Calculated properties

* Al3As2Sb (I-4m2): PBEsol hole effective mass (harmonic mean over directions) 0.206 m₀, polycrystalline shear modulus in the Voigt-Reuss-Hill approximation 35.24 GPa, modulus of elasticity (Hill average) 89.54 GPa, c11 119.5 GPa, c12 27.41 GPa
* Ga₃In₃P₄As₂ (P3m1, no. 156): r2SCAN hole effective mass (harmonic mean over directions) 0.200 m₀